alpha-gallium mononitride, Mn–O complex (MnGa–ON), charge +1, spin 2, about Cs symmetry, nucleus: Ga with 4 N at 1.93 to 1.95 Å, 3.23 Å from the atom with the most spin, mean of 2 alike
functional: r²SCAN on HSE06 geometries
remark: the isotropic part lacks core polarization; in a test radical the isotropic part was over 25% off the all-electron value
⁶⁹Ga isotropic hyperfine coupling: 18.6 MHz
anisotropic part (A∥ − a_iso)/2 of the ⁶⁹Ga hyperfine interaction: 1.21 MHz